Relaxed structures from a DFT study of the reaction O-H* + Ti(OMe)4 → O-Ti(OMe)3* + MeOH (first ligand exchange) on hydroxylated anatase TiO2(001), with 4.7 terminal OH per nm²

They can include metastable forms and reference structures, such as a clean host or a free molecule. Learned potentials proposed many of the starting structures, and made any amorphous part.

A slab (C3H20O81Ti37), relaxed in r2SCAN+rVV10 with the first 63 atoms held:
141
Lattice="11.3252 0 0 0 11.3252 0 0 0 30" pbc="T T F"
H 8.209 0.358 6
H 1.219 0.565 6.51
H 5.074 3.08 6.616
O 7.602 0.597 6.709
H 11.316 2.146 6.725
O 0.296 0.587 6.818
O 3.492 0.589 6.821
H 3.692 1.567 6.768
H 7.426 2.144 6.76
O 11.254 3.138 6.788
O 4.137 3.077 6.883
O 7.269 3.125 6.881
O 0.017 5.879 7.621
O 3.733 5.895 7.627
O 7.56 5.909 7.598
O 11.28 9.149 7.622
O 3.805 9.166 7.598
O 7.571 9.197 7.658
Ti 11.31 4.165 8.206
Ti 3.755 10.856 8.22
Ti 7.536 10.867 8.233
Ti 3.772 4.221 8.28
Ti 7.527 4.213 8.252
Ti 11.322 10.812 8.269
Ti -0.001 7.499 8.414
Ti 3.772 7.538 8.405
Ti 7.549 7.511 8.417
O 9.453 11.131 8.65
O 5.666 11.151 8.643
O 1.91 3.917 8.657
O 9.411 4.004 8.693
O 5.644 4.198 8.778
O 5.663 7.532 8.775
O 9.434 7.519 8.785
O 1.884 7.566 8.78
O 1.871 10.9 8.752
O 3.765 3.738 10.233
O 7.541 3.722 10.218
O 11.323 3.737 10.187
O 7.551 11.246 10.197
O 11.315 11.25 10.237
O 3.781 11.277 10.204
O 3.774 7.502 10.328
O 7.546 7.479 10.333
O 11.324 7.494 10.337
Ti 1.874 3.714 10.639
Ti 9.431 3.734 10.633
Ti 5.655 11.305 10.639
Ti 9.438 11.298 10.65
Ti 5.659 3.75 10.664
Ti 1.887 7.501 10.727
Ti 5.658 7.518 10.728
Ti 9.437 7.51 10.728
Ti 1.89 11.271 10.658
O 1.876 1.839 11.058
O 5.665 1.846 11.06
O 9.434 1.844 11.06
O 1.883 5.615 11.093
O 5.657 5.632 11.125
O 9.435 5.617 11.103
O 1.894 9.389 11.119
O 5.66 9.404 11.093
O 9.427 9.398 11.096
O 1.793 3.712 12.642
O 5.628 11.297 12.62
O 9.438 11.285 12.634
O 5.732 3.717 12.673
O 9.437 3.722 12.681
O 1.926 7.503 12.705
O 5.63 7.523 12.706
O 9.431 7.522 12.681
O 1.907 11.296 12.657
Ti 5.605 9.41 13.05
Ti 9.439 9.412 13.039
Ti 5.67 1.84 13.07
Ti 1.851 1.852 13.076
Ti 9.431 1.863 13.075
Ti 1.88 5.579 13.092
Ti 5.67 5.585 13.106
Ti 9.436 5.612 13.114
Ti 1.953 9.401 13.066
O 0.021 9.382 13.443
O 7.533 9.409 13.44
O 7.562 1.76 13.489
O 11.297 1.751 13.515
O 3.753 1.926 13.493
O 3.774 5.511 13.453
O 7.554 5.647 13.536
O 11.317 5.648 13.526
O 3.778 9.444 13.488
O 5.675 1.668 15
O 1.891 5.674 15.043
O 9.437 5.905 15.047
O 9.439 9.42 14.995
O 1.918 9.502 15.046
O 5.638 9.538 15.024
O 9.415 1.77 15.093
O 1.839 1.867 15.064
O 5.656 5.713 15.063
Ti 0.025 9.412 15.329
Ti 7.543 9.431 15.331
Ti 3.764 1.719 15.439
Ti 3.764 5.925 15.447
Ti 7.554 1.44 15.464
Ti 11.322 1.465 15.503
Ti 0.001 6.053 15.513
Ti 7.552 6.076 15.521
Ti 3.796 9.601 15.546
O 3.725 7.647 15.875
O 3.702 0.027 15.995
O 0.064 7.772 16.098
O 7.464 7.79 16.106
O 7.577 11.104 16.111
O 11.297 11.122 16.072
O 3.956 2.894 16.775
O 7.309 2.543 16.939
H 7.63 4.118 17.046
O 7.626 5.11 16.997
O 11.306 5.051 16.956
O 11.261 2.475 17.063
H 3.842 3.799 17.137
H 0.004 4.059 17.052
H 6.372 2.623 17.181
O 3.781 5.54 17.208
O 4.043 9.295 17.502
H 10.574 2.243 17.699
Ti 3.779 7.326 17.906
H 5.05 10.913 18.297
C 4.2 10.268 18.529
H 3.299 10.88 18.604
O 2.222 7.419 18.735
H 7.044 6.587 18.882
H 0.221 7.11 18.998
H 6.843 8.346 19.032
O 5.107 7.244 19.082
H 1.246 5.698 19.294
C 1.174 6.781 19.419
C 6.474 7.376 19.379
H 4.377 9.758 19.478
H 1.22 7.037 20.481
H 6.613 7.307 20.461
